Computed values

A neutral Co-on-Al antisite (next to 6 Al, 4 Co, 2 Ni and 2 Rh) in RhCo2Ni3Al6 (Amm2) (24-atom cell) was studied in r2SCAN (remark: doubtful: the cells may be in different spin or electronic states, so their differences needn't come from the stated change), where its density of states within about 0.4 eV of the Fermi energy equals 0.417 states/eV per atom.
ferroelectric TaLiO3 was studied in SevenNet-l3i5+D3(BJ) (machine-learned potential), where its VRH shear modulus G equals 72.63 GPa, its isotropic Young's modulus in the Voigt–Reuss–Hill (VRH) scheme equals 183.2 GPa, its stiffness matrix element C11 equals 217.3 GPa, its stiffness matrix element C12 equals 66.53 GPa, its stiffness matrix element C13 equals 86.02 GPa and its stiffness matrix element C33 equals 246.3 GPa. Experimentally, it has a shear modulus of 92.02 GPa (trigonal, 298 K, Hill average of single-crystal elastic constants), a Young's modulus of 200 GPa (approximate value), a C11 of 233 GPa (trigonal, single crystal), a C12 of 47 GPa (single crystal, 298 K, constant field), a C13 of 80 GPa (trigonal, single crystal, constant electric field) and a C33 of 278.1 GPa (single crystal, 298 K, constant field).
Within HSE06, a neutral As interstitial in Ga5Al2As5Sb2 (P1) (28-atom cell, from the pure elements) (remark: doubtful: it includes the strain energy of another functional's geometry) is found to have an E_form of 3.19 eV.
monoclinic Mo2N3 (Cm, monoclinic) was studied in r²SCAN+SOC (remark: doubtful: it includes the strain energy of another functional's geometry), where its formation energy equals -0.50 eV/atom.